Computed values

Q: What does PET-OMat-S+D3(BJ) (machine-learned potential) give for Be13AsTe12 in P1 (far pair)?
A: The interaction energy of the pair (negative for attraction) is 0.322 eV.

Q: What does EAM (force field) give for Ti16Cu2Ag9 in Fmm2 (middle pair)?
A: The interaction energy of the pair (negative for attraction) is -0.006 eV.

Task: estimate the HSE06 result for Mg4FePt5Pd4 in Cm (middle pair) (remark: doubtful: it includes the strain energy of another functional's geometry).
Answer: interaction energy of the pair (negative for attraction) 1.031 eV

Q: What does HSE06 give for Co7Al11Ge in P-1 (far pair) (remark: doubtful: it includes the strain energy of another functional's geometry)?
A: The interaction energy of the pair (negative for attraction) is 0.148 eV.

Q: What does PBEsol give for Gd6AsO8 in Cm (far pair) (remark: doubtful: the cells may differ in a second way, such as a distortion that only some of them made, so their differences needn't come from the stated change)?
A: The interaction energy of the pair (negative for attraction) is -4.721 eV.

Task: estimate the r2SCAN result for Sr9LaPd4In2 in C2/m (far pair) (remark: doubtful).
Answer: interaction energy of the pair (negative for attraction) 0.071 eV

Q: What does HSE06 give for Ta8NiB6 in Amm2 (close pair) (remark: doubtful: it includes the strain energy of another functional's geometry)?
A: The interaction energy of the pair (negative for attraction) is -0.663 eV.

Task: estimate the MACE-MPA-0 (machine-learned potential) result for Cr7Co in P4/mmm (middle pair).
Answer: interaction energy of the pair (negative for attraction) -0.235 eV

Task: estimate the SCAN+rVV10 result for In3Ga2AlGeSb5 in Fmm2 (middle pair) (remark: doubtful: it includes the strain energy of another functional's geometry).
Answer: interaction energy of the pair (negative for attraction) -0.004 eV

Task: estimate the HSE06 result for CaCu4Al7Pb in P1 (far pair) (remark: doubtful: it includes the strain energy of another functional's geometry).
Answer: interaction energy of the pair (negative for attraction) 0.104 eV

Task: estimate the PBEsol result for Al11RhO18 in P-1 (far pair).
Answer: interaction energy of the pair (negative for attraction) -0.044 eV

Q: What does r2SCAN give for Ca2Ta25C27 in Immm (close pair) (remark: doubtful)?
A: The interaction energy of the pair (negative for attraction) is 0.125 eV.

Q: What does r2SCAN give for Ga5SiP2As3Sb in Cm (far pair)?
A: The interaction energy of the pair (negative for attraction) is -0.207 eV.

Q: What does LDA give for Sr4CaB3PN5 in Pm (far pair) (remark: doubtful: it includes the strain energy of another functional's geometry)?
A: The interaction energy of the pair (negative for attraction) is -1.543 eV.

Q: What does LDA give for Sn2Ge2BSi7 in Cm (far pair) (remark: doubtful: the reference from which the result counts may be unsound)?
A: The interaction energy of the pair (negative for attraction) is -0.125 eV.

Task: estimate the vdW-DF3-opt1 result for Ca2Au4SO7 in C2 (far pair) (remark: doubtful: it includes the strain energy of another functional's geometry).
Answer: interaction energy of the pair (negative for attraction) 0.110 eV